Ag2HgSI2 (space group Cmc21), (100) surface, 20.3 Å film by vdW-DF3-opt2 => CBM depth below vacuum 4.7 eV
Ir3 W1(111) slab (space group Pm-3m, #221), 6.7 Å thick film by DFT-r2SCAN => average DOS within approximately ±0.2 eV of the Fermi level 0.641 states/eV per atom
Pt2Ni (space group I41/amd) by r2SCAN+rVV10 => average DOS within approximately ±0.4 eV of the Fermi level 1.117 states/eV per atom, spin polarization P close to the Fermi level -48.52 %, largest local magnetic moment (spin contribution) 0.973 Bohr magnetons
monoclinic zinc molybdate, Mg_Zn defect, on 1 of 8 sublattice sites by DD-RSH-CAM+SOC => calculated maximum bandgap in the neighbourhood of the Fermi energy 4.513 eV, calculated electronic gap between occupied and empty levels 4.513 eV; vs expt.: undoped ZnMoO4 (wolframite, P2/c): band gap 3.22 eV
MnFe2Ge (space group Fm-3m), (110) surface, 6.0 Å film by DFT-HSE06 => magnetic moment 2.3 Bohr magnetons per atom
rhodium dioxide (RhO₂) (space group Pa-3, #205), (110) facet, 5.1 Å thick film by DFT-HSE06 => average DOS within approximately ±0.2 eV of the Fermi level 0.138 states/eV per atom
Cu3 Fe1 Sb4 Te4 (space group Pm, #6) by DFT-HSE06 (remark: not the ground state) => magnetic moment 0.2 Bohr magnetons per atom
Al5 Ga1 N4 P2 (space group Cm, #8), Ge_P defect (site 2 of 2), on 1 of 8 sublattice sites by r2SCAN+rVV10 (remark: doubtful) => net μ_spin per cell 0.333 Bohr magnetons, largest local magnetic moment (spin contribution) 0.073 Bohr magnetons
C1 Sc1 Sn1 Zr1 (space group P6₃mc, #186) by PET-OMat-S (machine-learned potential) => minimum optical phonon frequency ω_min at the Γ point (imaginary modes negative) 59.45 1/cm
Pd3 Ru3 Ta2 (space group Pmmm, #47), In_Pd defect (next to 2 Pd, 6 Ru and 4 Ta), on 1 of 12 sublattice sites by DFT-HSE06 => average DOS within approximately ±0.4 eV of the Fermi level 0.458 states/eV per atom
SrTaNO2 (space group I4cm) by MACE-MPA-0+D3(BJ) (machine-learned potential) => Voigt–Reuss–Hill shear modulus 104.5 GPa, Young's modulus (Voigt–Reuss–Hill average) 259.2 GPa, elastic stiffness coefficient c11 286.8 GPa, elastic stiffness coefficient c12 106.2 GPa, elastic stiffness coefficient c13 97.30 GPa, elastic stiffness coefficient c33 322.0 GPa
NaNdSe2 (space group R-3m) by mTASK => calculated energy band gap 1.1 eV